We ran RPBE ΔSCF on r²SCAN+rVV10 geometries on a surface Al atom (bonded to 6 Ni and 4 Al, and to O of the adsorbate; 0.1 Å above the adsorbate-free surface's top heavy atom) beside intact adsorbed NO on pristine NiAl(110) (coverage 1.08 per nm²) (remark: its lab check passed, but had no case like this; its calibration, in a metal, may not carry over) and found that its core-level Al 2p3/2 binding energy (from the Fermi level, calibrated to one measured line) is 73.08 eV.

We ran DD-RSH-CAM on Mo_Mg in normal spinel magnesium aluminum oxide and found that its distance from the Mo atom to its nearest neighbour, O (charge +1) is 1.99 Å, its displacement of the Mo atom from the lattice site (charge +1) is 0.01 Å, its distance from the Mo atom to its nearest neighbour, O (charge 0) is 2.04 Å, its displacement of the Mo atom from the lattice site (charge 0) is 0.19 Å, its distance from the Mo atom to its nearest neighbour, O (charge -1) is 2.09 Å and its displacement of the Mo atom from the lattice site (charge -1) is 0.17 Å.

When the reaction Ni(CH2CHCH2)2* + H* → Ni(CH2CHCH2)* + CH3CHCH2* on Si-terminated NiSi2(111) is calculated with optB88-vdW//rev-vdW-DF2 (remark: this method puts whole depositions too far uphill), the reaction energy (each species adsorbed separately) is -0.62 eV.

When Zn_Ga–Zn_Ga in IGZO (InGaZnO4) (P2/m, No. 10) (Ga and Zn ordered in rows, charge 0, spin 1, about C2h symmetry, nucleus: In with 6 O at 2.16 to 2.21 Å, 3.27 Å from the atom with the most spin, mean of 2 alike) is calculated with r²SCAN on HSE06 geometries, the quadrupole coupling eQVzz/h of ¹¹⁵In is 173 MHz and the net spin on the atom (in its Voronoi cell) is -0.002 electrons.

We ran optB88-vdW//rev-vdW-DF2 on MoF4(ads) on Mo5Si3(110) with Si termination (remark: the same calculation in rev-vdW-DF2 missed its lab check on binding energies) and found that its harmonic free energy of adsorption at 10 Pa (200 °C) is -1.12 eV, its harmonic free energy of adsorption at 10 Pa (300 °C) is -0.81 eV and its harmonic free energy of adsorption at 10 Pa (400 °C) is -0.51 eV.

When the reaction MoF(OH)⁺(g) → Mo(OH)⁺(g) + F(g) is calculated with ωB97M-V//ωB97X-D3(BJ) (remark: not checked against measurements), the dissociation energy at 0 K is 4.94 eV.

We ran r2SCAN on an In atom (bonded to 5 O; 2.52 Å from the defect) at an O vacancy holding two H (charge +2; as one H on metal and a hydroxyl; the missing O was bonded to 2 In and 2 Zn; nearest metals Zn at 1.9 Å, In at 2.2 Å, In at 2.2 Å, Zn at 2.6 Å and Zn at 3.5 Å) in amorphous 2:1:1 indium-gallium-zinc oxide (remark: not checked against measurements; a learned potential made the glass; without the cell's charged background, about 0.2 eV higher per unit of positive charge; with the core hole its sign may differ) and found that its initial-state In 1s binding-energy shift (relative to its element's mean in the defect-free film) is 0.23 eV and its initial-state In 1s binding-energy shift (relative to the same atom without the defect) is -0.10 eV.

We ran r²SCAN-D4//ωB97X-D3(BJ) on the reactant complex of the gas-phase abstraction Rh(acac)(cod) + H → Rh(cyclo[CH2CH2CHCHCH2CHCHCH])(acac) + H2 (doublet; acac: acetylacetonate, cod: 1,5-cyclooctadiene) (remark: not checked against measurements) and found that its enthalpy at 298 K relative to the separated reactants is -96.9 kJ/mol.

We ran r²SCAN ΔSCF on an O atom (of a hydroxyl; neighbours Zn at 1.95 Å (which has 4 O), Zn at 2.04 Å (2 O), Zn at 2.08 Å (5 O); H at 0.995 Å; 0.99 Å from the defect) at interstitial H (charge -1; as a hydroxyl; nearest metals Zn at 2.4 Å, Zn at 2.5 Å, Zn at 2.6 Å, Zn at 2.8 Å and Ga at 2.8 Å) in amorphous GaZnO_x (Ga/Zn = 2/1) (remark: a learned potential made the glass; metals trap two of the electrons, and in HSE06 such forms are almost never as stable as charge +1; includes a lasting rearrangement of the glass; without the cell's charged background, about 0.2 eV higher per unit of positive charge) and found that its core-level O 1s binding-energy shift (relative to its element's mean in the defect-free film) is 0.68 eV.

We ran DD-RSH-CAM on B_Ge in alpha-quartz germania (P3_121, No. 152) and found that its distance from the B atom to its nearest neighbour, O (charge +1) is 1.33 Å, its displacement of the B atom from the lattice site (charge +1) is 0.48 Å, its distance from the B atom to its nearest neighbour, O (charge 0) is 1.36 Å, its displacement of the B atom from the lattice site (charge 0) is 0.66 Å, its distance from the B atom to its nearest neighbour, O (charge -1) is 1.45 Å and its displacement of the B atom from the lattice site (charge -1) is 0.07 Å.

When a Ga atom (neighbours O at 1.82, 1.82 and 1.86 Å; nearest metal In at 2.82 Å; 1.54 Å from the defect) at an O vacancy (charge +1; the missing O was bonded to 1 In and 2 Ga; nearest metals Ga at 1.5 Å, Ga at 2.1 Å, In at 2.2 Å, Ga at 3.4 Å and Ga at 3.4 Å) in amorphous InGaO_x (In/Ga = 1/2) is calculated with LAK on r²SCAN geometries (remark: a learned potential made the glass; this form is never the stable one in HSE06), the net s spin on the atom (in its PAW sphere) is 0.043 electrons, the net p spin on the atom (in its PAW sphere) is 0.083 electrons and the net d spin on the atom (in its PAW sphere) is 0.014 electrons.

When a Si vacancy near the interface of pseudomorphic Si0.5Ge0.5 on Si(001) (0.7 Å into the Si from interface 1, at a site bonded to 1 Ge + 3 Si, Fermi level at the VBM of Si0.5Ge0.5, against Si) is calculated with r2SCAN (remark: one site in one model; the defect moves or rebonds away from this site; not checked against measurements), the formation energy (charge -1) is 3.20 eV and the formation energy (charge -2) is 3.52 eV.